First-principles data

ZnY4S3 [I4/mmm] was studied in r2SCAN meta-GGA, where its elastic stiffness constant C11 equals 198 GPa, its elastic stiffness constant C12 equals 29.8 GPa, its elastic stiffness constant C13 equals 24.8 GPa, its elastic stiffness constant C33 equals 199 GPa, its elastic stiffness constant C44 equals 38.0 GPa and its elastic stiffness constant C66 equals 36.2 GPa.

Zn2Au5Mg [Fmm2] was studied in r2SCAN meta-GGA, where its density of states at the Fermi level equals 0.28 per eV per atom.

CaY2AgAu2Al3 [Amm2] was studied in r2SCAN meta-GGA, where its 3p-projected electron count per Al site in the occupied bands equals 2.6 and its occupied Al 3p band centre relative to E_F equals -2.62 eV.

Sr2BaNa3Sb3 [Amm2] was studied in r²SCAN+rVV10 shifted to the HSE06 gap, where its calculated absorption threshold measured from the band-gap energy equals 0.11 eV, its direct absorption onset at α = 10 μm⁻¹ equals 2.22 eV, its optical absorption coefficient for vertical transitions at a wavelength of 589 nm equals 6.1 per μm and its maximum theoretical PV efficiency for a 0.5-micrometer-thick absorber (direct absorption only) equals 26.8 %.

In2CuMg8 [Immm] was studied in r2SCAN meta-GGA, where its ρ × λ (worst axis) equals 15.4 ×10⁻¹⁶ Ω m².

C7H6BFO2 [P-1] was studied in r²SCAN+rVV10 shifted to the HSE06 gap, where its direct absorption onset at α = 1 μm⁻¹ equals 5.16 eV, its calculated absorption threshold measured from the band-gap energy equals 0.17 eV, its direct absorption onset at α = 10 μm⁻¹ equals 5.24 eV, its optical absorption coefficient for vertical transitions at a wavelength of 589 nm equals 0.00 per μm and its maximum theoretical PV efficiency for a 0.5-micrometer-thick absorber (direct absorption only) equals 0.0 %.

Ga3MgBa [Cmcm] was studied in r2SCAN meta-GGA, where its nearest-neighbour Ga–Ga distance equals 2.50 angstrom, its d_NN(Mg–Ga) equals 2.72 angstrom and its d_NN(Ba–Ga) equals 3.46 angstrom.

NaCrU2O8 [Cmmm] was studied in r²SCAN+U, where its magnetic moment equals 0.2 μB per atom.